TaNb2VN4 in P-6m2, No. 187, (11-20) surface, 7.2 Å film by PBEsol -> density of states within about 0.2 eV of the Fermi energy 0.471 states/eV per atom, spin polarization near the Fermi level 1.71 %
Mg5ZnO6 in P-4m2, P substituting for O (site 1 of 3), 1 in 12 by r2SCANh -> calculated largest gap near E_F 1.525 eV, calculated electronic gap between occupied and empty levels 1.525 eV, M_tot per cell 1 Bohr magnetons, largest local magnetic moment (spin contribution) 0.347 Bohr magnetons
Zr2Pt3Se10 in C2/m by rVV10 -> bulk elastic modulus 38 GPa
Mo2C (molybdenum hemicarbide) in Pnnm, No. 58, (010) surface, 10.4 Å film by r2SCAN+D3(BJ)-ATM -> surface energy γ 3.40 J/m2